Simulation summary

Within DFT-HSE06, D022 NbAl3 (I4/mmm) (uniaxial [100] strain of -1.5%) is found to have a lowest optical phonon frequency at Γ (imaginary shown as negative) of 179.2 cm⁻¹. HfTi2Ga (Pmmm) was studied in DFT-HSE06, where its lowest optical phonon frequency at Γ (imaginary shown as negative) equals 123.3 cm⁻¹. SnGe6Si (P3m1) (at 1.5 GPa) was studied in PET-MAD-S 1.6 (machine-learned potential), where its lowest optical phonon frequency at Γ (imaginary shown as negative) equals 41.82 cm⁻¹. Within DFT-PBEsol, SrCa2Ga4 (Immm) ((001) plane strained biaxially by +3.6%, remaining dimensions unchanged) is found to have a lowest optical phonon frequency at Γ (imaginary shown as negative) of 61.23 cm⁻¹. BaNiSnGe2 (I4mm) was studied in DFT-HSE06, where its lowest optical phonon frequency at Γ (imaginary shown as negative) equals 88.21 cm⁻¹. TeAsI (P3m1) was studied in DFT (LDA), where its lowest optical phonon frequency at Γ (imaginary shown as negative) equals 81.92 cm⁻¹. Within DFT (LDA), ordered Sn0.5Ge0.5 (C2/m) (2 GPa) is found to have a lowest optical phonon frequency at Γ (imaginary shown as negative) of 42.86 cm⁻¹. Within DFT-HSE06, ordered Mg0.25Cd0.75S (P-43m) (biaxial ε_∥ = -1.6%, (001) plane) is found to have a lowest optical phonon frequency at Γ (imaginary shown as negative) of 57.02 cm⁻¹.